Computed values

Q: What does r2SCAN give for the Ca–Zn exchange defect in AsCa2PZn (space group Cmc21, orthorhombic) (charge: 0)?
A: The antisite pair formation energy (nearby sites) is 2.50 eV.

Q: What does r2SCAN give for the Ag–B exchange defect in AgBSe2 (space group I-42d, tetragonal) (charge: 0) (remark: ends as another defect, in which an exchanged atom lies far from the site that it was given)?
A: The antisite pair formation energy (nearby sites) is 2.56 eV.

Q: What does r2SCAN give for Cu and Ni on each other's sites in NiCu3 (space group I4/mmm) (charge: 0)?
A: The antisite pair formation energy (nearby sites) is -0.03 eV.

Task: estimate the r2SCAN result for Ag and Pd on each other's sites in CaPd2Ag10 (space group Fmmm) (charge: 0).
Answer: antisite pair formation energy (nearby sites) -0.08 eV

Q: What does r2SCAN+rVV10 give for Cu and Hg on each other's sites in CuHg2GaTe4 (space group I-42m) (charge: 0)?
A: The antisite pair formation energy (nearby sites) is 0.04 eV.

Q: What does r2SCAN give for the Pt–Y exchange defect in PPtY (space group P-6m2, hexagonal) (charge: 0)?
A: The antisite pair formation energy (nearby sites) is 6.50 eV.

Q: What does r2SCAN give for As and Cd on each other's sites in CdAs (space group Pbca) (charge: 0)?
A: The antisite pair formation energy (nearby sites) is 2.25 eV.

Q: What does r2SCAN give for the Ti–Zn exchange defect in NTi3Zn3 (space group Fd-3m, cubic) (charge: 0)?
A: The antisite pair formation energy (nearby sites) is 3.15 eV.

Q: What does r2SCAN give for the Pt–Ti exchange defect in Pt8Ti (space group I4/mmm, tetragonal) (charge: 0)?
A: The antisite pair formation energy (nearby sites) is 1.36 eV.

Q: What does r2SCAN give for Ga and Si on each other's sites in Ca3Ga3TaSi2O14 (space group P321) (charge: 0)?
A: The antisite pair formation energy (nearby sites) is 1.04 eV.

Task: estimate the r2SCAN+rVV10 result for Ag and Bi on each other's sites in AgBi6S9 (space group C2/m) (charge: 0).
Answer: antisite pair formation energy (nearby sites) 0.15 eV

Q: What does r2SCAN give for P and Se on each other's sites in Zr4PSe5 (space group C2/m) (charge: 0)?
A: The antisite pair formation energy (nearby sites) is 1.15 eV.